Simulation summary

- Au2Bi3 (P63/mmc): r2SCAN+rVV10, from the Fermi surface direction-averaged plasma frequency 5.91 eV
- In2BiSe (I41/amd, tetragonal): r2SCAN+rVV10, from the Fermi surface direction-averaged plasma frequency 5.06 eV
- Ta5AlGe2 (I4/mcm, tetragonal): r2SCAN, from the Fermi surface direction-averaged plasma frequency 2.37 eV
- Ti3NiPd2O (Fd-3m, cubic): r2SCAN, from the Fermi surface direction-averaged plasma frequency 2.50 eV
- MgSn3 (Pm-3m, cubic): r2SCAN, from the Fermi surface direction-averaged plasma frequency 7.28 eV
- LiAl3H (P4/nmm, tetragonal): r2SCAN, from the Fermi surface direction-averaged plasma frequency 8.19 eV
- MgHf3S6 (I41/amd, tetragonal): r2SCAN+rVV10, from the Fermi surface direction-averaged plasma frequency 2.34 eV
- NiTe2 (Pnma): r2SCAN, from the Fermi surface direction-averaged plasma frequency 3.83 eV
- Hf2TcB2 (P4/mbm, tetragonal): r2SCAN, from the Fermi surface direction-averaged plasma frequency 3.97 eV
- B1 SiC: r2SCAN, from the Fermi surface direction-averaged plasma frequency 2.80 eV
- MgScZr2N4 (I-4m2, tetragonal): r2SCAN, from the Fermi surface direction-averaged plasma frequency 4.72 eV
- CuGe2 (Fm-3m): r2SCAN, from the Fermi surface direction-averaged plasma frequency 9.19 eV
- Sn2SbAs3 (P-3m1, trigonal): r2SCAN+rVV10, from the Fermi surface direction-averaged plasma frequency 8.30 eV
- BaSi2 (P6/mmm, hexagonal): r2SCAN, from the Fermi surface direction-averaged plasma frequency 5.32 eV
- ZnGa5O8 (F-43m, cubic): r2SCAN, from the Fermi surface direction-averaged plasma frequency 2.99 eV
- HfGeSi (Fdd2, orthorhombic): r2SCAN+rVV10, from the Fermi surface direction-averaged plasma frequency 5.97 eV